DFT results

Crystal	Symmetry	Theory	Remark	θD from elastic constants [K]	observed
ordered Sc0.5In0.5N	P4/mmm, No. 123	LAK	-	617.9	-
ZrPtGe2	Pmma, No. 51	MACE-MPA-0 (machine-learned potential)	-	278.0	-
Ba5SrPbSnO2	P4/mmm, No. 123	SevenNet-0+D3(BJ) (machine-learned potential)	-	182.7	-
ordered Al0.75Ga0.25As	Pm-3m, No. 221	PET-OMat-S (machine-learned potential)	-	340.9	-
LaCu2InO4	C2/m, No. 12	r2SCAN	-	290.2	-
SiS2O6	P21/c, No. 14	SevenNet-l3i5 (machine-learned potential)	-	477.3	-
SnPbTe2	P4/mmm, No. 123	PBEsol	-	204.9	Pb0.50Sn0.50Te (alloy, NaCl type, Fm-3m): Debye temperature 181.7 K (6.8e+19 carriers per cm³, from elastic constants)
LaScAlGaO6	R3, No. 146	PBEsol	-	592.1	-
InGa2AlSb3As	Cm, No. 8	PBE	doubtful	242.2	-
Mg3SnGe2Si2N8	P1, No. 1	SevenNet-0 (machine-learned potential)	-	560.8	-
Fe8Co4Ni3Pd	Pmm2, No. 25	PET-OMat-S (machine-learned potential)	-	330.5	-
Ag3NbTe3S	R3m, No. 160	PET-OMAD-S (machine-learned potential)	-	156.9	-
BaSrHfTiO6	F-43m, No. 216	MACE-MPA-0 (machine-learned potential)	-	529.1	-
In3SbP2	I-4m2	PET-OMat-S (machine-learned potential)	-	236.6	-
Be3Zn3Se3TeS2	P31m, No. 157	MACE-MPA-0 (machine-learned potential)	-	335.6	-
In3PAsSb	Cm, No. 8	PBEsol	-	234.9	-
In4AlGa3O12	R3, No. 146	MACE-MPA-0 (machine-learned potential)	-	506.3	-
ordered Na0.75Li1.25Se	P-43m, No. 215	MACE-MPA-0 (machine-learned potential)	-	277.1	-
ordered Sc0.5Al0.5N	P4/mmm, No. 123	PBEsol	-	996.2	-
GaAl4As5	I-4	MACE-MPA-0+D3(BJ) (machine-learned potential)	-	349.3	-
Ni6CuIn3Au2	Pmm2, No. 25	PET-OMat-S (machine-learned potential)	-	266.4	-
ZrBe	C2/m, No. 12	PET-OMAD-S (machine-learned potential)	-	399.3	-
Ga3PAsSb	Cm, No. 8	PET-MAD-S 1.6 (machine-learned potential)	-	318.6	-
CdSnSi2O7	C2, No. 5	MACE-MPA-0 (machine-learned potential)	-	507.2	-
Sn2SiGe3	Cm, No. 8	PET-OMat-S (machine-learned potential)	-	288.3	-
WSnTe2Se2	P-1	PET-OMAD-S (machine-learned potential)	-	159.2	-
Ga7P4Sb3	R3, No. 146	PET-OMAD-S (machine-learned potential)	-	316.6	-
ordered Sc0.75In0.25N	Pm-3m, No. 221	MS2	-	754.7	-
ScAlO3	R3c, No. 161	PBE	-	763.8	-
Pd3RuPt2Si3	Amm2, No. 38	MACE-MPA-0 (machine-learned potential)	-	306.6	-
ordered Hf0.5Zr0.5N	P4/mmm, No. 123	PET-OMat-S (machine-learned potential)	-	516.7	-
Ca3Ag3As2P	P-62m, No. 189	PET-MAD-S 1.6 (machine-learned potential)	-	321.9	-